Simulation summary

WVGe$_4$(110) surface (space group P4/mmm, no. 123), 6.9 Å film by r²SCAN → workfunction 4.22 eV
Fe4ZnGa (space group C2/m), (110) surface, 14.0 Å film by BEEF-vdW → workfunction 4.18 eV
Sc$_4$SbTe$_3$(100) surface (space group I4/mmm, no. 139), 8.7 Å film by HSE06 → workfunction 3.15 eV
lanthanum diantimonide (LaSb$_2$) (space group P2$_1$/c, no. 14), (010)-oriented surface, 10.9 Å film by r²SCAN → workfunction 3.71 eV